[HSE06 on r2SCAN geometries] amorphous InGaZnO4, In atom (bonded to 5 O at 2.07 to 2.18 Å), defect-free, quenched sample 2 (remark: such values missed their lab check, which had only other elements; a learned potential made the glass): quadrupole coupling C_Q of ¹¹⁵In = -170 MHz
[r2SCAN] amorphous indium gallium zinc oxide with an atomic ratio of In:Ga:Zn = 5:1:3, In atom (bonded to 5 O; 3.51 Å from the defect) at interstitial H (charge -1; as a hydroxyl; nearest metals In at 2.4 Å, In at 2.6 Å, In at 2.6 Å, Ga at 2.7 Å and In at 3.0 Å) (remark: such values missed their lab check, which had only other elements; a learned potential made the glass; the structure isn't a minimum in HSE06; it may ionize in a larger cell; metals trap two of the electrons, and in HSE06 such forms are almost never as stable as charge +1): quadrupole coupling C_Q of ¹¹⁵In = -204 MHz, field-gradient asymmetry η = 0.31
[r2SCAN] amorphous indium gallium zinc oxide with an atomic ratio of In:Ga:Zn = 2:2:1, In atom (bonded to 5 O at 2.06 to 2.23 Å), quenched, defect-free, sample ID 4 (remark: such values missed their lab check, which had only other elements; a learned potential made the glass; the sign means little, as η is near 1): quadrupole coupling C_Q of ¹¹⁵In = -152 MHz, field-gradient asymmetry η = 0.98
[r2SCAN] amorphous In-Ga-Zn oxide (In:Ga:Zn = 2:1:1), In atom (bonded to 5 O; 2.62 Å from the defect) at an O vacancy (charge +2; the missing O was bonded to 4 In; nearest metals In at 2.1 Å, In at 2.5 Å, In at 2.6 Å, In at 2.7 Å and Zn at 3.6 Å) (remark: such values missed their lab check, which had only other elements; a learned potential made the glass): quadrupole coupling C_Q of ¹¹⁵In = -196 MHz, field-gradient asymmetry η = 0.06
[HSE06 on r2SCAN geometries] amorphous In-Ga-Zn oxide (In:Ga:Zn = 1:4:1), In atom (bonded to 5 O; 3.96 Å from the defect) at an O vacancy (charge +2; the missing O was bonded to 1 In and 2 Ga; nearest metals Ga at 2.1 Å, Ga at 2.3 Å, Ga at 2.5 Å, In at 2.9 Å and Ga at 2.9 Å) (remark: such values missed their lab check, which had only other elements; a learned potential made the glass): quadrupole coupling C_Q of ¹¹⁵In = -254 MHz
[LAK on r2SCAN geometries] amorphous indium gallium zinc oxide with an atomic ratio of In:Ga:Zn = 3:1:1, In atom (bonded to 6 O at 2.11 to 2.32 Å), quenched, defect-free, sample ID 3 (remark: such values missed their lab check, which had only other elements; a learned potential made the glass): quadrupole coupling C_Q of ¹¹⁵In = 84 MHz
[r2SCAN with semicore states] amorphous indium gallium zinc oxide with an atomic ratio of In:Ga:Zn = 2:1:3, In atom (bonded to 5 O at 2.07 to 2.20 Å) (the higher in coupling of 2 such), quenched, defect-free, sample ID 2 (remark: such values missed their lab check, which had only other elements; a learned potential made the glass): quadrupole coupling C_Q of ¹¹⁵In = 200 MHz
[HSE06 on r2SCAN geometries] amorphous indium gallium zinc oxide with an atomic ratio of In:Ga:Zn = 10:1:1, In atom (bonded to 4 O; to 5 O without the defect; 3.07 Å from the defect) at an O vacancy holding one H (charge +1; as H on metal; the missing O was bonded to 4 In; nearest metals In at 2.2 Å, In at 2.2 Å, In at 2.5 Å, In at 3.1 Å and Zn at 3.4 Å) (remark: such values missed their lab check, which had only other elements; a learned potential made the glass): quadrupole coupling C_Q of ¹¹⁵In = -361 MHz